MACE-MPA-0 (machine-learned potential) gives RuAgKCl6 (space group P312) a bulk modulus of 12 GPa.

DFT (PBEsol) gives a neutral Y vacancy (next to 1 Ge, 2 P and 3 Te) in Y8GeP3Te4 (space group R-3m) (32-atom cell) a density of states within about 0.4 eV of the Fermi level of 0.284 states/eV per atom.

r²SCAN+rVV10 gives the (0001) surface of V3Ru2Fe2 (space group R-3m) (5.9 Å film) (remark: doubtful) a work function of 4.1 eV.

r²SCAN+rVV10 predicts that Nb5Ta6(100) surface (space group C2/m) (5.9 Å thick layer) has a work function of 3.7 eV.

DFT (LDA) predicts that an As_{Sb} center in Au3Sb2 (space group Ibam) (1 in every 12 substituted) has a density of states within about 0.4 eV of the Fermi level of 0.425 states/eV per atom.

HISS predicts that In2Sc3Mg(10-10) surface (space group P-3m1) (8.6 Å thick layer) has a calculated band gap of 0.0 eV.

DFT (PBEsol) gives a H_{i}^{0} center in Pt3Rb2S4 (space group Fmmm) (36-atom supercell) a net spin moment of the cell of 0.994 μB and a largest spin moment on one atom of 0.224 μB.

mBJ predicts that an In_{Hf} center in HfGeO4 (hafnium germanate) (space group C2/c) (1 in every 4 substituted) has a net spin moment of the cell of 1 μB and a largest spin moment on one atom of 0.163 μB.